First-principles data

According to PBEsol, Ni3Hf5 in P4/mmm, No. 123 has a lowest ω_opt(Γ) (< 0 if imaginary) of 41.14 1/cm.

According to PET-OMat-S (machine-learned potential), GaCo2Ru in Fm-3m, No. 225 (fixed FeCo2Ga cell) has a lowest ω_opt(Γ) (< 0 if imaginary) of 196.6 1/cm.

According to BEEF-vdW, C2H3AuClN in P21/m (remark: doubtful: it relaxed to a cell whose proportions differ from the given one's by over 8%) has a lowest ω_opt(Γ) (< 0 if imaginary) of 18.81 1/cm.

At the PET-OMAD-S (machine-learned potential) level, Ga2In3As4Sb in R3m, No. 160 (at a pressure of 1.5 GPa) shows a lowest ω_opt(Γ) (< 0 if imaginary) of 13.19 1/cm.

At the SevenNet-l3i5 (machine-learned potential) level, Mg2Zn3Se4Te in R3m (-3.6% uniaxial strain along [1-100]) shows a lowest ω_opt(Γ) (< 0 if imaginary) of 23.96 1/cm.

According to r2SCAN, AuNi in P4/nmm, No. 129 has a lowest ω_opt(Γ) (< 0 if imaginary) of 67.53 1/cm.

At the PBEsol level, IrPb2O3 in Immm, No. 71 shows a lowest ω_opt(Γ) (< 0 if imaginary) of -105.6 1/cm.

At the r2SCAN level, AgPdZn3 in C2/c, No. 15 shows a lowest ω_opt(Γ) (< 0 if imaginary) of 44.76 1/cm.

According to PET-OMat-S (machine-learned potential), V2PbO6 in C2/m, No. 12 has a lowest ω_opt(Γ) (< 0 if imaginary) of 66.85 1/cm.

According to r2SCAN, Pb3Si11 in I-4m2, No. 119 (remark: metallic, and in good metals electrons carry most of the heat; the lattice part leaves out scattering by electrons, so may be too high) has a lowest ω_opt(Γ) (< 0 if imaginary) of 36.97 1/cm, an average lattice thermal conductivity at room temperature of 22.80 W/(m K), a κ_L (⊥ c, 300 K) of 30.51 W/(m K) and an average κ_L at room temperature (isotopically pure) of 23.59 W/(m K).

At the PET-OMat-S (machine-learned potential) level, NbWAl in Imma shows a lowest ω_opt(Γ) (< 0 if imaginary) of 80.67 1/cm.

At the r2SCAN level, NiPdGe in P4/nmm, No. 129 (+1.5% biaxial strain in (110), no Poisson relaxation) shows a lowest ω_opt(Γ) (< 0 if imaginary) of 91.21 1/cm.

At the r2SCAN level, Bi2O2S in Pnnm, No. 58 ([001] axis strained by +1%, remaining dimensions unchanged) shows a lowest ω_opt(Γ) (< 0 if imaginary) of 13.45 1/cm.

At the rVV10 level, ZnPbSSe in P63mc, No. 186 (at a pressure of 1 GPa) shows a lowest ω_opt(Γ) (< 0 if imaginary) of 18.33 1/cm.

At the PET-OMAD-S (machine-learned potential) level, WMoPt2Al4 in Pmmm shows a lowest ω_opt(Γ) (< 0 if imaginary) of 86.99 1/cm.

According to r2SCAN, In2Ni in Fm-3m, No. 225 ((001) biaxial strain, ε = +1%) has a lowest ω_opt(Γ) (< 0 if imaginary) of 132.2 1/cm.

According to PBEsol, Cs3K2AuSb2 in R-3m (+2.4% biaxial strain in the (0001) plane) has a lowest ω_opt(Γ) (< 0 if imaginary) of 30.32 1/cm, a mean clamped-ion dielectric constant of 7.401 and an orientationally averaged refractive index in the long-wavelength limit of 2.720.

According to r2SCAN, Pt9FeMn2 in P-3m1, No. 164 has a lowest ω_opt(Γ) (< 0 if imaginary) of 73.26 1/cm.

According to HSE12s, Ru2LaSi2N in I4/mmm, No. 139 has a lowest ω_opt(Γ) (< 0 if imaginary) of 58.91 1/cm.

According to PBEsol, Cd2MgO3 in P-3m1, No. 164 ((0001) biaxial strain, ε = -0.75%) has a lowest ω_opt(Γ) (< 0 if imaginary) of 95.07 1/cm, an average lattice thermal conductivity at room temperature of 5.953 W/(m K), a κ_L (⊥ c, 300 K) of 6.205 W/(m K), a κ_L,c(300 K) of 5.448 W/(m K) and an average κ_L at room temperature (isotopically pure) of 6.051 W/(m K).

According to vdW-DF, Mg2Al2Te4Se in P-3m1 has a lowest ω_opt(Γ) (< 0 if imaginary) of 35.12 1/cm.

According to HSE06, CdPb3S2Se2 in R3m, No. 160 (+1.2% [11-20]/[1-100] shear strain) has a lowest ω_opt(Γ) (< 0 if imaginary) of 33.87 1/cm.

At the MACE-MPA-0 (machine-learned potential) level, ordered PdGe0.5Si0.5 in Fm-3m, No. 225 shows a lowest ω_opt(Γ) (< 0 if imaginary) of 71.96 1/cm.

According to PBEsol, Ir3Ti5 in P4/mmm, No. 123 has a lowest ω_opt(Γ) (< 0 if imaginary) of 75.65 1/cm, a ρ_ab (phonon-limited, 300 K) of 38.24 uOhm cm, a phonon-limited resistivity along the c axis at room temperature of 118.4 uOhm cm, a λ_e-ph of 0.639 and an electronic mean free path at room temperature of 4.891 nm.

At the PET-OMAD-S (machine-learned potential) level, AsCu3 in Pm-3m, No. 221 (at a pressure of 3 GPa) shows a lowest ω_opt(Γ) (< 0 if imaginary) of 111.5 1/cm.

At the SevenNet-0 (machine-learned potential) level, Cu2Ta3 in I4/mmm, No. 139 shows a lowest ω_opt(Γ) (< 0 if imaginary) of 69.52 1/cm.

At the PBEsol level, Pd3Si2 in R-3m (+2.4% biaxial strain in the (0001) plane, other dimensions held) shows a lowest ω_opt(Γ) (< 0 if imaginary) of 57.27 1/cm.

At the GFN1-xTB (tight binding) level, AlGa3PAs3 in P3m1, No. 156 ((0001) biaxial strain, ε = +1%) shows a lowest ω_opt(Γ) (< 0 if imaginary) of 43.06 1/cm.

According to PBEsol, BeMgSi2As4 in I-4, No. 82 has a lowest ω_opt(Γ) (< 0 if imaginary) of 84.62 1/cm.

At the r2SCAN level, Ba3P2O8 in R-3m, No. 166 shows a lowest ω_opt(Γ) (< 0 if imaginary) of 66.84 1/cm, a mean clamped-ion dielectric constant of 3.111, an orientationally averaged refractive index in the long-wavelength limit of 1.764 and a double refraction (n_e − n_o) of -0.006. Measurements on it find a refractive index of 1.514 (at 589 nm, least principal value).

At the PBEsol level, ZnCd2MgTe4 in R3m, No. 160 shows a lowest ω_opt(Γ) (< 0 if imaginary) of 24.30 1/cm.

According to CHGNet 0.3.0 (machine-learned potential), LiSrP in P-6m2 has a lowest ω_opt(Γ) (< 0 if imaginary) of 86.57 1/cm.